Simulation summary

Crystal  Space group  Case  Functional  Remark  Result
Ta2ReS4Se2  P3m1, no. 156  -  r2SCAN+D3(BJ)  doubtful  net magnetic moment μ 0.1 μB per atom
NaAg2AlCl6  R3, no. 146  (10-10) in-plane biaxial strain of +0.8%  HSE06 hybrid DFT  -  calculated bandgap 4.4 eV
Ca3Ag3BiP2  P-6  -  DFT-LDA  -  elastic stiffness constant C44 42.55 GPa; νH 0.268; polycrystalline longitudinal elastic wave velocity vl 4.474 km/s; polycrystalline transverse sound velocity 2.517 km/s; θD from elastic constants 304.4 K
HfSn4Se10  P-3m1, no. 164  (0001) in-plane biaxial strain of -1.5%  rev-vdW-DF2  -  directional harmonic mean hole mass ⟨1/mh*⟩⁻¹ 0.287 m0; strain energy 4.552 meV/atom; average in-plane stress (tensile positive) -1.871 GPa
hexagonal WC  P-6m2  +1.5% biaxial strain in the (11-20) plane, other dimensions held  PET-MAD-S 1.6 (machine-learned potential)  -  strain energy 12.66 meV/atom; average in-plane stress (tensile positive) 12.64 GPa
YSn3  P4/mmm  -  PET-OMat-S (machine-learned potential)  -  highest zone-center phonon frequency of the computed cell 138.5 cm-1
Pb3Zn2Sn3S8  Cm  on the lattice of Pb3Cd2Sn3S8  r2SCAN meta-GGA  -  calculated Eg (direct) 0.825 eV
CuHg2AlTe4  Pmn2_1, no. 31  -3% axial strain in the [100] direction  evGW@r2SCAN  -  calculated Eg (direct) 0.523 eV; median optical excitation energy 3.740 eV
Eu2ZnH6  P-3m1  -  HSE06 hybrid DFT  doubtful  calculated bandgap 0.7 eV
KLi2LaCl6  R3, no. 146  -  DFT (PBEsol)  doubtful  directional harmonic mean hole mass ⟨1/mh*⟩⁻¹ 2.989 m0
Hf2Pt6C  Fm-3m, no. 225  -  vdW-DF3-opt2  -  formation energy from the elements -0.4 eV atom⁻¹
Sr2Cu2GaGe3  Amm2, no. 38  -  optB88-vdW  -  atomic volume 22 Å³ per atom
MnNi14Sn  P4/mmm  -  HSE06 hybrid DFT  doubtful: it includes the strain energy of another functional's geometry  formation energy from the elements -0.1 eV atom⁻¹
NiCuSn  I4mm  at 8 GPa  DFT-LDA  -  atomic volume 13 Å³ per atom
SbBi3  Im-3m, no. 229  -  DFT (PBEsol)  -  B0 56 GPa
C15 TaCo2  -  -  vdW-DF-cx  doubtful: it includes the strain energy of another functional's geometry  formation energy from the elements -0.3 eV atom⁻¹